Within PBEsol, Mg3Nb2O8 in No. 12 is found to have a volume of 12 Å³ per atom.